Calculated properties

[ωB97X-D3(BJ)] gaseous IrHF2, name: difluorohydridoiridium: R_Ir–H = 1.546 angstrom, centre-to-ligand Ir–F distance = 1.840 angstrom, F-Ir-F bond angle = 170 °, θ_F-Ir-H = 95 °
[DFT (LDA)] BaTiO3 perovskite (2 Y_Ba + 1 Ba vacancy per 8 f.u.), lowest arrangement found, stress-free, space group P4mm, pseudocubic axes a ≤ b ≤ c (remark: the same calculation in r2SCAN+rVV10 missed its lab check; functionals give different forms of the perovskite cell; the cell is polar, so this may be a frozen ferroelectric's response): wavenumber of the soft transverse optical phonon polarised along a = 192 cm⁻¹, soft-mode wavenumber along b = 192 cm⁻¹, soft phonon frequency for polarization along c = 185 cm⁻¹, ratio of the soft-mode dielectric strength to the ionic permittivity along a = 0.22, relative contribution of the soft mode to the lattice dielectric constant along b = 0.22, fraction of the c-axis ionic permittivity due to the soft mode = 0.17
[PBEsol ΔSCF on r²SCAN+rVV10 geometries] clean (100) surface of TiN, C atom (bonded to 3 H and C) of intact adsorbed BuNH2, coverage 0.86 per nm² (remark: its lab check passed, but had no case like this; the hole is probably overscreened in this small cell): Fermi-referenced C 1s XPS binding energy calibrated to a single measured peak = 286.13 eV
[rev-vdW-DF2] the reaction Mo(cyclo[C(CH2CH2)CHCHCHCH])* → Mo* + cyclo[C(CH2CH2)CHCHCHCH]* on Mo(110) (remark: the barrier may be far too high, as the path may not begin at the reactant's lowest pose; DFT didn't follow the whole path): d(Mo–C) at the transition state for the bond being cleaved = 2.34 angstrom, magnitude of the TS imaginary frequency with the slab atoms held fixed = 23 cm⁻¹, q_Bader(ads) at the TS = -0.76 e, ZPE correction to the forward barrier = 0.07 eV
[DFT (r2SCAN)] monoclinic hafnia (space group P21/c), In_Hf–N_O center, charge +4, at a 3-fold site of O, C1 symmetry (remark: the structure may be metastable in r2SCAN): mean N–O distance (defect N to 2 O neighbours) = 1.268 angstrom, total spin magnetic moment = 0 μB
[CCSD(T)//ωB97X-D3(BJ)] the gas-phase protolysis AlF3 + HCl → AlClF2 + HF: enthalpy of reaction at 298 K = 26.4 kJ mol⁻¹
[ωB97M-V//ωB97X-D3(BJ)] the gas-phase ion-pair formation e⁻ + TaF2Cl2 → TaFCl2⁺ + F⁻ + e⁻ (remark: not checked against measurements): thermochemical onset at 0 K = 10.31 eV
[hybrid DFT (HSE06)] carbon (space group Fd-3m), Be_i center, in the lowest form on its migration path (remark: the same calculation in r2SCAN missed its lab check): relaxation volume (charge state +2, electron reservoir at the VBM) = 6.1 Å³, relaxation volume for q = +2, E_F at the CBM = 7.8 Å³
[one-shot HSE06 on r²SCAN+rVV10 orbitals and geometries] a free-standing (001) film of 6 cation layers cut from monoclinic (P21/c) Hf0.5Zr0.5O2, Hf and Zr in alternate planes, with 2 HCl taken up on each face per 27 Å² cell (remark: not checked against measurements): specific surface energy (mean of both faces, relative to the crystal and free HCl at 0 K) = -0.05 J/m2, energy above the monoclinic bulk (space group P21/c), with HCl referenced to the free molecule at 0 K = -14.9 meV per cation, relative energy of the parent bulk polymorph, referenced to bulk monoclinic P21/c = 0.1 meV per cation, E_ads per HCl on the clean slab (negative if exothermic) = -1.326 eV
[CCSD(T)//ωB97X-D3(BJ)] the gas-phase dissociative electron attachment e⁻ + SnCl2(NH2)2 → SnCl(NH2)2 + Cl⁻ (remark: not checked against measurements): thermochemical onset at 0 K = 0.30 eV
[DFT-PBEsol] hydroxylated (-111) face of monoclinic-phase ZrO2 with singly coordinated OH at 2.3 nm⁻², bridging OH at 2.3 nm⁻² and molecular H2O at 2.3 nm⁻², band of the torsion of OH bonded to Zr (3 modes per cell), 1.3 nm² cell (remark: such values missed their lab check in r2SCAN+rVV10): intensity-weighted band center in the harmonic approximation = 593 cm⁻¹
[scalar-relativistic CCSD(T)] an isolated pair of neutral Ar and Br atoms, lowest electronic state found, relative to the separate atoms (remark: not checked against measurements): interaction energy ΔE_int at 2.6 Å = 0.370 eV, interaction energy ΔE_int at 2.8 Å = 0.151 eV, interaction energy ΔE_int at 3 Å = 0.047 eV
[r²SCAN on r²SCAN+rVV10 geometries] bare β-Si3N4(0001), surface Si atom (bonded to 3 N, and to N of the adsorbate; 0.1 Å below the adsorbate-free surface's top heavy atom) beside the adsorbed product of the step SiMe3(NMe2) → SiMe3* + NMe2*, coverage 0.67 per nm² (remark: the surface is metastable, as it has a lower form; the product may have lower forms): ground-state partial charge on Si from Bader analysis = 3.07 e, final-state partial charge on Si from Bader analysis, including the charge of the core hole = 2.99 e
[DFT-PBEsol] rhodium metal (space group Fm-3m), substitutional Al on the Rh site at the 1/2⟨110⟩ 60° dislocation, Burgers vector 1/2⟨110⟩, line along ⟨110⟩, glide plane (111), one defect per 8.0 Å of line: d_NN(Al) in the bulk = 2.65 angstrom, net charge on the aluminum atom from Löwdin population analysis, in the bulk = -0.46 e
[rev-vdW-DF2] Q³ α-cristobalite SiO2(101) surface (4.9 SiOH nm⁻²), band of the O-H stretch of weakly hydrogen-bonded OH bonded to Si (one mode per cell) at the reacting site before the step O-H* + Si(nPr)Cl3 → O-Si(nPr)Cl2* + HCl, 1.6 nm² cell (remark: not checked against measurements): IR intensity per cell from the dynamic dipole normal to the surface = 17 km/mol
[rev-vdW-DF2] reaction Co(NO)* → Co* + NO* on Si-terminated CoSi2(111) precovered with 2.7 Co per nm², 1.12 nm² cell (remark: this method missed its lab check on clean surfaces' barriers; the program warned about an electronic state): barrier height from the adsorbed reactant to the transition state = 1.46 eV, activation barrier for the back reaction starting from separately adsorbed products = 1.55 eV, transition-state energy relative to that on the clean surface, both referenced to the gas phase = 0.23 eV
[r²SCAN+rVV10] Ru(0001) (clean surface), reaction RuO4 → RuO3* + O* at a full inhibitor layer of trimethylamine (bound by NMe3 → C3H8N* + ½ H2; 3.2 per nm²), 1.57 nm² cell (remark: not checked against measurements; from a constrained structure, not a true saddle): transition-state level, with the zero of energy at the separated reactants = -4.57 eV, ΔE_TS, inhibited minus uninhibited surface, each at its best site = 0.69 eV
[PBE0-D3(BJ)] gas-phase reaction AuCl(N2) → AuCl + N2: reactant Au-N distance to the leaving group = 1.949 angstrom, total bond order to the leaving ligand (Wiberg-Mayer analysis) = 0.46, relaxed force constant of the dissociating bond = 213 N/m, q_Bader(LG), reactant (LG = leaving group) = -0.02 e, bond snapping energy (electronic, unrelaxed fragments) = 121 kJ mol⁻¹
[r²SCAN+rVV10] Hf0.5Zr0.5O2 (polar orthorhombic Pca2₁) doped with Mg on 3.12% of the cation sublattice and charge-balanced by vacancies on 1.56% of O sites, stress-free, one quasi-random Zr16Hf15MgO63 cell, uniform polarization reversal with oxygen crossing the cation planes, through Pbcm: volume per cation at the transition state = 32.79 Å³, calculated VBM–CBM gap (at the transition state) = 3.91 eV
[ωB97M-V without VV10//ωB97X-D3(BJ)] gaseous Li(MeCp), name: (methylcyclopentadienyl)lithium: dipole moment μ = 3.74 D
[r²SCAN ΔSCF] amorphous InGaZnO4 (cooled at 270 K/ps), Ga atom (neighbours O at 1.84, 1.90, 1.91, 1.97 and 2.15 Å; nearest metal Zn at 2.93 Å), defect-free, quenched sample 3 (remark: not checked against measurements; a learned potential made the glass): XPS chemical shift ΔE_b of the Ga 2p level relative to its mean in the defect-free film = -0.19 eV
[hybrid DFT (HSE06)] Al2O3 on (0001)-oriented GaN, O atom (bonded to 3 Al at 1.74 to 1.87 Å; 3.6 Å from the defect's centre; 2.9 Å into the amorphous Al2O3 from the interface at the Ga face (0001) of GaN) at an O vacancy (charge +2; 2.7 Å into the amorphous Al2O3 from the interface at the Ga face (0001) of GaN) in a stack (remark: one small model of the interface; the glass has partly ordered; includes a wider rearrangement of the stack; atoms move off their sites): q_O (IAO, ground state) = -0.90 e
[HSE06-D3(BJ)//r²SCAN+rVV10] Cu2O(100) with 5.6 bridging OH/nm² (model of native copper oxide), reaction Hf(NO3)4 → Hf(NO3)3* + NO3*, 1.43 nm² cell (remark: r2SCAN+rVV10 missed its lab check on barriers): ΔE‡ (from the adsorbed state) = 1.57 eV, transition-state level, with the zero of energy at the separated reactants = -0.14 eV
[DFT-PBEsol] vacancy-compensated Sc-doped ZrO2 (monoclinic, P21/c) with 6.25% Sc on cation sites and 1.56% vacancies on O sites, clamped to the polar phase's (001) plane at -2% biaxial strain, in its own lowest orientation, one quasi-random Zr30Sc2O63 cell (remark: not checked against measurements): one third of the trace of the static dielectric tensor at fixed strain = 19.2, out-of-plane static dielectric constant (constant strain, long axis parallel to the film normal, twofold axis perpendicular to it) = 16.5, average high-frequency dielectric constant ε_∞ = 5.28, smallest principal component of the clamped static dielectric tensor = 16.3, intermediate principal value of the clamped static dielectric tensor = 20.2, largest eigenvalue of the static dielectric tensor at fixed strain = 21.1
[HSE06+rVV10 on r²SCAN+rVV10 geometries] single Al atom adsorbed on a free-standing 1H-MoS2 monolayer containing one substitutional Re at one Mo site (remark: not checked against measurements): activation energy for penetration of the sheet from the site where it lands = 2.53 eV
[LAK on r²SCAN geometries] a-In–Ga–Zn–O with cation ratio In:Ga:Zn = 2:1:1, O atom (bonded to 3 In and 1 Ga; 2.68 Å from the defect) at an O vacancy holding one H (charge +1; as H on metal; the missing O was bonded to 1 In and 2 Ga; nearest metals Ga at 1.8 Å, In at 2.0 Å, Ga at 2.7 Å, Zn at 3.2 Å and In at 3.3 Å) (remark: such values missed their lab check; a learned potential made the glass; the sign means little, as η is near 1): ¹⁷O quadrupole coupling constant (C_Q) = -3.10 MHz
[hybrid DFT (HSE06)] tetragonal polymorph of ZrO2 (P42/nmc) with 12.5% of its cation sites taken by Al and 6.25% by W, stress-free, one quasi-random Zr26Al4W2O64 cell (remark: the same calculation in r2SCAN+rVV10 missed its lab check; the tetragonal cell is distorted, and is tetragonal only on average): one third of the trace of the static dielectric tensor at fixed strain = 34.1, smallest principal component of the clamped static dielectric tensor = 18.8, intermediate principal value of the clamped static dielectric tensor = 29.6, largest eigenvalue of the static dielectric tensor at fixed strain = 53.9
[PBE0-D3(BJ)//ωB97X-D3(BJ)] gaseous Ru(Me-amd)⁻, quintet, anion of: (N,N'-dimethylacetamidinato)ruthenium (remark: the triplet is spin-contaminated, so the true gap may differ much): ΔE_elec(triplet − quintet) = 0.30 eV
[PBEsol ΔSCF on r²SCAN+rVV10 geometries] bare Ir(111) slab, Al atom (in CH3Al; bonded to C, and to 3 Ir of the surface) of reacted AlHMe2 (split into CH3Al (on Ir), H (on Ir) and CH3 (on Ir)), coverage 0.98 per nm² (remark: its lab check passed, but had no case like this; its calibration, in a metal, may not carry over; other products may be lower): Fermi-referenced Al 2p3/2 XPS binding energy calibrated to a single measured peak = 72.40 eV
[ωB97M-V/SMD//B3LYP-D4] first transition state in the aqueous cleavage of the Si-C bond of Si(OH)3-CH2SiH3 (a cluster model of SiC or SiCO) by OH⁻, 6 further explicit waters, etchant at 1 mol/L, associative path; at this point: Si-O forms: Wiberg bond order between the central Si and the leaving C = 0.75, IAO partial charge of the central Si = 1.80 e, IAO partial charge of the leaving carbon atom = -1.12 e, WBI of the forming Si–O bond = 0.21
[r²SCAN+rVV10] single Ag adatom on H-terminated Si(111) (one H per surface Si atom): nearest-neighbour distance to H at the saddle point for the most facile hop = 2.16 angstrom, Δz from the clean surface's topmost atom, at the saddle point of the hop with the lowest activation energy = 0.54 angstrom, q_Bader at the saddle point of the easiest hop = 0.07 e, adatom local spin magnetic moment, magnitude, by Hirshfeld analysis at the saddle of the minimum-barrier hop = 0.54 μB
[HISS + one-dimensional multiphonon theory with HSE06 coupling] wurtzite GaN (space group P63mc), Si on Ga's site next to a vacancy of N, net spin 0 μB at charge +2 and 1 μB at charge +1 (remark: the pair isn't bound at some charges; such values missed their lab check badly, and real capture can be far faster): electron capture cross section by direct multiphonon emission at 300 K for the defect in charge state +2 = 2.5e-15 cm²